Calculated properties

Q: What does r2SCAN give for a hydrogen interstitial defect (H_i) in half-Heusler HfPtGe (remark: in a cell of 12 atoms, may include the filling of a band)?
A: The E_bind (single H interstitial) is -1.65 eV.

Task: estimate the r2SCAN result for Sc2Zr3C3O3 in P21/m.
Answer: formation energy -2.15 eV per atom

Q: What does r2SCAN give for the (0 1 0) surface plane of calcium stannate in Pnma?
A: The γ_surf is 1.49 J m⁻².

Task: estimate the r2SCAN+rVV10 result for the (10-1) surface of CsRb3Cd4Cl12 in Pm.
Answer: γ_surf 0.31 J m⁻²

Task: estimate the r2SCAN result for Ta4SbSe in P4mm.
Answer: volume 20.0 Å3/atom

Task: estimate the r2SCAN result for KIn3Ta3WO12 in Cm.
Answer: crystallographic density D_x 7.32 g/cc, atomization energy per atom 6.10 eV per atom and density of states at the Fermi energy 0.153 per eV per atom

Q: What does r2SCAN give for YB3O6 in P1?
A: The Wulff area ratio A_{hkl}/A_total for the dominant form is 31 %.

Q: What does the study of a defect (r2SCAN+rVV10, along one configuration coordinate) give for a substitutional cadmium impurity at the indium site (Cd_In) in strontium indium sulfide in Fddd?
A: The room-temperature linewidth of the acceptor emission band is 0.42 eV and the Huang-Rhys factor of the defect is 26.0.